First-principles data

Ta in Im-3m, (111) surface, 4.7 Å film; spline MEAM (force field); E_surf: 3.42 J/m2 [measured: Ta (Im-3m): mean surface energy 2.5 J/m² (solid at melting point)]
trigonal TaSiC2 in #156; PBE; N(E) within ~0.4 eV of EF: 0.407 states/eV per atom